First-principles data

Within r²SCAN+rVV10, Cd₃BeS₄ (cadmium beryllium sulfide) (space group Pmn2₁, orthorhombic) (temperature: 300) is found to have a c-axis lattice thermal conductivity at 300 K from the Boltzmann transport equation with r2SCAN of 5.52 W/(m·K).

Within r²SCAN+rVV10, Ga₄SnSb₂Se (space group I-4, tetragonal) (temperature: 300) is found to have a c-axis lattice thermal conductivity at 300 K from the Boltzmann transport equation with r2SCAN of 7.92 W/(m·K).